formula  space group  system  theory  remark  result
Ba2SrNb3O9  P-3m1  -  MACE-MPA-0 (machine-learned potential)  -  E_f -2.91 eV atom⁻¹
Zr5Al2C3  R-3m  -  DFT-PBE  -  DOS within ~0.4 eV of EF 0.343 states/eV per atom
AuAg₃  R-3m  (11-20) facet, film thickness 8.8 Å  DFT-PBE  -  work function 4.38 eV
vacancy-ordered double perovskite Cs₂PtI₆  -  (111) facet, film thickness 19.5 Å  DFT-r2SCAN  -  ionization energy 5.63 eV
InLiO  P4/mmm  Va_O⁰ center, biaxially strained by -1.5% in the (001) plane (ordered-cell indices), supercell of 24 atoms  SCAN  -  DOS within ~0.4 eV of EF 0.157 states/eV per atom
In₆Se₅S  Cm  2D slab, 1-layer  PBE+D3  doubtful  ionization energy 6.14 eV
alpha-WO₃  P4/ncc  Va_O⁰ center (next to 2 W), 32-atom host supercell  DFT-r2SCAN  doubtful: the cell, or its vacuum, may be too small for this result  average outward displacement of the defect's nearest neighbors 0.038 Å; maximum host-atom displacement Δr_max 0.195 Å
ordered Ta₀.₅Nb₀.₅C  C2/m  -  DFT-r2SCAN  -  DOS within ~0.2 eV of EF 0.332 states/eV per atom